First-principles data

We ran HSE06 ΔSCF on r²SCAN geometries on the (V_{O}–V_{Ga}) defect complex in GaInO4Zn (#10) (Ga and Zn ordered in rows, charge -1, on the O site with 2 Ga at 1.88 to 2.15 Å and 2 Zn at 1.97 Å, atom: Zn with 4 O at 1.92 to 2.12 Å, 2.2 Å from the defect) (remark: such values missed their lab check, which had only other elements) and found that its Zn 2p core-level binding energy shift from the defect-free crystal is 0.74 eV.
We ran HSE06 ΔSCF on r²SCAN geometries on a Zn atom (neighbours O at 1.98, 2.00 and 2.06 Å; H at 1.67 Å; nearest metal Zn at 2.88 Å; 1.67 Å from the defect) at an O vacancy holding one H (charge -1; as H on metal; the missing O was bonded to 1 Ga and 2 Zn; nearest metals Zn at 1.8 Å, Zn at 2.1 Å, Zn at 2.7 Å, Zn at 2.7 Å and Ga at 2.9 Å) in amorphous Ga-Zn-O with Ga:Zn = 1:5 (remark: not checked against measurements; a learned potential made the glass; metals trap two of the electrons, and in HSE06 such forms are almost never as stable as charge +1; without the cell's charged background, about 0.2 eV higher per unit of positive charge) and found that its Zn 2p core-level binding energy shift relative to the Zn average in the defect-free film is -0.14 eV.
We ran r²SCAN ΔSCF on a metal with a share of the trapped electrons at interstitial H (charge -1; with two electrons trapped on metals) in amorphous In-Zn-O with In:Zn = 1:3 (remark: not checked against measurements; a learned potential made the glass; without the cell's charged background, about 0.2 eV higher per unit of positive charge; most sites may ionize in a larger cell; some sites include a lasting rearrangement of the glass; most sites are probably less stable than at charge +1) and found that its lowest Zn 2p binding energy shift among 9 Zn sites with respect to the Zn average in the defect-free film is -0.64 eV and its highest zinc 2p binding-energy shift among the 9 sites occupied by zinc, with that element's mean in the defect-free film taken as zero is 0.12 eV.
We ran r²SCAN ΔSCF on a Zn atom (neighbours O at 1.92, 1.96 and 1.98 Å; H at 1.68 Å; nearest metal Zn at 2.89 Å; 1.68 Å from the defect) at an O vacancy holding one H (charge -1; as H on metal; the missing O was bonded to 1 In and 2 Zn; nearest metals Zn at 1.9 Å, Zn at 1.9 Å, In at 2.5 Å, Zn at 3.0 Å and Ga at 3.1 Å) in amorphous In-Ga-Zn oxide (In:Ga:Zn = 1:1:4) (remark: not checked against measurements; a learned potential made the glass; metals trap two of the electrons, and in HSE06 such forms are almost never as stable as charge +1; includes a lasting rearrangement of the glass; without the cell's charged background, about 0.2 eV higher per unit of positive charge) and found that its Zn 2p core-level binding energy shift relative to the Zn average in the defect-free film is 0.14 eV.
When a Zn atom (neighbours O at 1.92, 2.00, 2.10, 2.14 and 2.21 Å; nearest metal Ga at 2.97 Å) in a-InGaZnO (In:Ga:Zn = 3:1:2) (defect-free, melt-quenched sample 1) is calculated with HSE06 ΔSCF on r²SCAN geometries (remark: not checked against measurements; a learned potential made the glass), the Zn 2p core-level binding energy shift relative to the Zn average in the defect-free film is -0.39 eV.
When a Zn atom (neighbours O at 2.05, 2.06, 2.07, 2.10 and 2.31 Å; nearest metal Zn at 2.82 Å) in a-InGaZnO (In:Ga:Zn = 1:1:2) (defect-free, melt-quenched sample 5) is calculated with HSE06 ΔSCF on r²SCAN geometries (remark: not checked against measurements; a learned potential made the glass), the Zn 2p core-level binding energy shift relative to the Zn average in the defect-free film is 0.40 eV.
We ran r²SCAN ΔSCF on a Zn atom (with a share of the trapped electrons; neighbours O at 1.91, 1.91 and 2.11 Å; nearest metal In at 2.70 Å; 3.77 Å from the defect) at interstitial H (charge -1; as a hydroxyl; nearest metals In at 2.4 Å, In at 2.5 Å, Ga at 2.9 Å, Ga at 2.9 Å and In at 3.1 Å) in a-InGaZnO (In:Ga:Zn = 4:2:3) (remark: not checked against measurements; a learned potential made the glass; it may ionize in a larger cell; metals trap two of the electrons, and in HSE06 such forms are almost never as stable as charge +1; includes a lasting rearrangement of the glass; without the cell's charged background, about 0.2 eV higher per unit of positive charge) and found that its Zn 2p core-level binding energy shift relative to the Zn average in the defect-free film is -0.30 eV.
We ran r²SCAN ΔSCF on a Sc_{Zn} center in zincite (OZn) (charge +1, atom: Zn with 4 O at 1.95 to 2.02 Å, 3.2 Å from the defect) (remark: such values missed their lab check, which had only other elements) and found that its Zn 2p core-level binding energy shift from the defect-free crystal is 0.52 eV, its initial-state component of the zinc 2p XPS chemical shift, referenced to the defect-free host is 0.55 eV and its final-state relaxation contribution to the Zn 2p BE shift from the perfect-lattice value is -0.03 eV.
We ran HSE06 ΔSCF on r²SCAN geometries on a Zn atom (neighbours O at 1.95, 2.00 and 2.01 Å; H at 1.65 Å; nearest metal Zn at 3.02 Å; 1.65 Å from the defect) at an O vacancy holding one H (charge -1; as H on metal; the missing O was bonded to 1 In, 1 Ga and 2 Zn; nearest metals In at 1.8 Å, Zn at 2.0 Å, Zn at 2.3 Å, Ga at 2.7 Å and Ga at 3.5 Å) in amorphous In-Ga-Zn oxide (In:Ga:Zn = 2:1:1) (remark: not checked against measurements; a learned potential made the glass; it may ionize in a larger cell; metals trap two of the electrons, and in HSE06 such forms are almost never as stable as charge +1; without the cell's charged background, about 0.2 eV higher per unit of positive charge) and found that its Zn 2p core-level binding energy shift relative to the Zn average in the defect-free film is 0.29 eV.
We ran LAK ΔSCF on r²SCAN geometries on a Zn atom (neighbours O at 1.91, 1.95, 1.96 and 2.07 Å; nearest metal Zn at 2.96 Å) in a-InGaZnO (In:Ga:Zn = 2:2:1) (defect-free, melt-quenched sample 8) (remark: not checked against measurements; a learned potential made the glass) and found that its Zn 2p core-level binding energy shift relative to the Zn average in the defect-free film is 0.09 eV.
When a Zn atom (neighbours O at 1.91, 2.01 and 2.05 Å; H at 1.64 Å; nearest metal Ga at 3.00 Å; 1.64 Å from the defect) at an O vacancy holding one H (charge -1; as H on metal; the missing O was bonded to 1 In, 1 Ga and 1 Zn; nearest metals Zn at 1.5 Å, Ga at 1.6 Å, In at 2.4 Å, Ga at 3.1 Å and Zn at 3.3 Å) in a-InGaZnO (In:Ga:Zn = 1:3:2) is calculated with HSE06 ΔSCF on r²SCAN geometries (remark: not checked against measurements; a learned potential made the glass; the structure isn't a minimum in HSE06; metals trap two of the electrons, and in HSE06 such forms are almost never as stable as charge +1; without the cell's charged background, about 0.2 eV higher per unit of positive charge), the Zn 2p core-level binding energy shift relative to the Zn average in the defect-free film is -0.32 eV.
We ran PBEsol ΔSCF on HSE06 geometries on a Zn atom (bonded to 3 O at 1.90 to 1.95 Å; 3.5 Å into the amorphous InGaZnO4 from the interface) in a stack of all-amorphous SiO2-on-InGaZnO4 stack (remark: atoms' shifts narrowly missed their lab check; one small model of the interface) and found that its Zn 2p core-level shift with respect to the mean binding energy in the a-InGaZnO4 interior is 0.20 eV, its ΔE_B(Zn 2p, initial state) relative to the amorphous InGaZnO4 interior mean is 0.34 eV and its screening contribution to the Zn 2p binding energy shift relative to the average in the amorphous InGaZnO4 interior is -0.14 eV.